Simulation summary

* In2SiGeO7 (Cm): mBJ conduction-band effective mass 0.40 m_e
* MgNi2O3 (P-3m1): r2SCAN (remark: doubtful) conduction-band effective mass 1.42 m_e
* Pb3Sn2TiO9 (Pm), +0.8% (001) biaxial strain: PBEsol conduction-band effective mass 0.46 m_e
* Li2TiO3 (C2/c): PBE conduction-band effective mass 1.02 m_e
* AlPO4 (I-4), -1.5% biaxial strain in the (001) plane: r2SCAN conduction-band effective mass 0.55 m_e
* Hf5SiN8 (I-4): PBE conduction-band effective mass 2.03 m_e
* Rb2ZrF6 (P-3m1): PBE conduction-band effective mass 3.40 m_e
* W3MoS4Se4 (Pm), uniaxial strain ∥ [010]: -0.75%: LDA (remark: doubtful) conduction-band effective mass 0.60 m_e
* Janus SnSSe (P3m1), +0.5% biaxial strain in the (0001) plane: PBEsol+D3(BJ) conduction-band effective mass 0.26 m_e
* InGaO3 (R3c), +1% (10-10) biaxial strain: PBEsol conduction-band effective mass 0.17 m_e
* MgCd2PbO4 (Amm2): PBEsol+D3 conduction-band effective mass 0.70 m_e
* rock-salt AgCl (Fm-3m), pressure: 4 GPa: r2SCAN+D3(BJ) conduction-band effective mass 0.28 m_e; vs measured: AgCl (Fm-3m) at ambient pressure: electron mass 0.43 m_e (polaron)